CaY2Au2CuIn3 [Amm2], (110) facet, 7.1 Å film by r²SCAN -> average nearest-neighbor distance 2.819 angstrom, slab thickness between the outermost nuclei 6.370 angstrom, closest atom–atom distance 2.556 angstrom
AlPSe3 [R3], two-dimensional (2D) nanosheet, 1 layer by vdW-DF3-opt2 (remark: doubtful) -> conduction band minimum below the vacuum level 4.12 eV
TaSe2 [C2/m] by DFT-LDA -> DOS near EF (about ±0.4 eV) 0.429 states/eV per atom
In2Al [Fddd], (010) facet, 9.7 Å film by HSE -> work function φ 4.01 eV
delafossite ScCuO2 [R-3m], aluminum-on-scandium substitution (Al_Sc), 1 in 7 by GGA-PBEsol -> ΔE_sub 1.66 eV
ZrCd3 [Pm-3m], (111) facet, 15.0 Å film by optB86b-vdW -> DOS near EF (about ±0.2 eV) 0.835 states/eV per atom
CdZnHg2Se3Te [Cm] by TASK -> orientationally averaged effective hole mass (harmonic average) 0.201 m_e
TaNb2Ru5 [Pbam], (100) surface, 10.8 Å film by r²SCAN -> DOS near EF (about ±0.2 eV) 0.640 states/eV per atom
Na2TaVSe4 [P-6m2], (11-20) facet, 6.9 Å film by HSE -> calculated electronic band gap 0.00 eV
HfSn3S5Se3 [Pm], two-dimensional (2D) nanosheet, 2 layers by HISS -> conduction band minimum below the vacuum level 5.57 eV
chalcopyrite AgAlSe2, vanadium-on-silver substitution, 25% V by AK13 -> total spin moment per cell 4 Bohr magnetons, highest spin moment of any atom 3.140 Bohr magnetons
Mg5Zn [P4/mmm], (110) facet, 4.5 Å film by r²SCAN-L -> work function φ 3.59 eV
TiWCo4 [P-6m2] by r²SCAN -> unit-cell parameter a 4.721 angstrom, unit cell dimension c 7.674 angstrom
PdBiS [P2_13] by HSE12 -> DOS near EF (about ±0.4 eV) 0.286 states/eV per atom
HfTiN2Se [C2/m] by PET-OMat-S (machine-learned potential) -> volume 14.2 Å³ per atom
Hf6CN2 [P-31m], (11-20) facet, 11.1 Å film by r²SCAN+SOC -> γ_surf 2.68 J/m2
Ga5Al3P8 [Cm], N substituting for P (site 4 of 8), 1 in 16 by r²SCAN+D3(BJ) (remark: doubtful: the cell isn't fully relaxed) -> ΔE_sub 0.78 eV
Ru2CoAg [P3m1], (11-20) facet, 4.0 Å film by PBEsol+DMFT -> largest persistent d-electron local moment in the paramagnet 1.361 Bohr magnetons, maximum instantaneous local moment of a d shell 1.805 Bohr magnetons, m*/m_band 3.009
Ti2PtSiGe [Pmc2_1] by GAM -> volume 14.8 Å³ per atom
Cd5STe4 [Cm] by HSE -> calculated widest band gap in the vicinity of the Fermi level 1.342 eV, calculated E_LUMO − E_HOMO 1.342 eV
ZrTa2WC4 [C2/m] by r²SCAN -> volume 11.3 Å³ per atom
BaSiO3 [P2_12_12_1], (001) facet, 12.4 Å film by r²SCAN -> γ_surf 0.47 J/m2
TaNi5PdAl [P4/mmm] by r²SCAN -> unit-cell parameter a 3.722 angstrom, unit cell dimension c 6.982 angstrom, density 10.43 g/cm³, average nearest-neighbor distance 2.522 angstrom, average bond length from Pd to its 12 closest atoms 2.619 angstrom, average bond length from Ni to its 12 closest atoms 2.571 angstrom
CaZnCl4 [I41/a] by SevenNet-0 (machine-learned potential) -> volume 24.3 Å³ per atom
Ga3B5N4As4 [Cm] by r²SCAN -> unit-cell parameter a 20.83 angstrom, lattice parameter b 2.973 angstrom, unit cell dimension c 6.548 angstrom
Cs3RbPd2H4 [Amm2] by MACE-MPA-0 (machine-learned potential) -> formation enthalpy -0.26 eV per atom
Nb3Cr [Fm-3m], neutral niobium vacancy (V_Nb) (next to 4 Cr and 4 Nb), 32-atom cell by GGA-PBEsol -> DOS near EF (about ±0.4 eV) 1.185 states/eV per atom
K4NaAt5 [R-3m], selenium-on-astatine substitution (Se_At) (site 2 of 3), 1 in 15 by HSE -> unit-cell parameter a 5.017 angstrom, unit cell dimension c 62.75 angstrom, ⟨d⟩ from the doped site to its 6 NNs 3.502 angstrom, change in cell volume per atom -1.381 %
Zr2TiPt2Ni [P2_1/m] by GGA-PBEsol -> formation enthalpy -0.82 eV per atom
BaPbCl4 [P4/mmm], (101) facet, 8.2 Å film by HSE -> calculated electronic band gap 4.43 eV
RuAl2 [I4/mmm], (101) surface, 11.7 Å film by GGA-PBEsol -> γ_surf 2.48 J/m2
Pt4Au [I4/m], (100) facet, 9.4 Å film by optPBE-vdW (remark: doubtful: it includes the strain energy of another functional's geometry) -> γ_surf 1.77 J/m2